At the RPBE level, Co substituting for Ru (Co_Ru) in cubic ruthenium monosilicide (RuSi) (Pm-3m) (remark: it's magnetic in only some functionals) shows a m_loc(Co defect), sign relative to the total moment of the cell of 0.00 Bohr magnetons. According to DFT (PBEsol), Co substituting for Al (Co_Al) in monoclinic CuAl intermetallic (C2/m) (the 4i Al site whose nearest neighbor is Cu at 2.43 Å, cell with β = 125°) has a m_loc(Co defect), sign relative to the total moment of the cell of 0.99 Bohr magnetons. According to RPBE, Co substituting for Si (Co_Si) in orthorhombic titanium disilicide (TiSi2) (Cmcm) (the 4c Si site whose nearest neighbor is Si at 2.38 Å) has a m_loc(Co defect), sign relative to the total moment of the cell of 1.11 Bohr magnetons. At the DFT (PBEsol) level, Co substituting for Al (Co_Al) in tetragonal titanium trialuminide (Al3Ti) (I4/mmm) (the 2b Al site, D022 structure) shows a m_loc(Co defect), sign relative to the total moment of the cell of 1.52 Bohr magnetons. At the RPBE level, Co substituting for Al (Co_Al) in tetragonal niobium trialuminide (Al3Nb) (I4/mmm) (the 2b Al site, D022 structure) shows a m_loc(Co defect), sign relative to the total moment of the cell of 1.65 Bohr magnetons. At the RPBE level, Co substituting for Al (Co_Al) in tetragonal zirconium trialuminide (Al3Zr) (I4/mmm) (the 4c Al site, D023 structure) shows a m_loc(Co defect), sign relative to the total moment of the cell of 1.17 Bohr magnetons.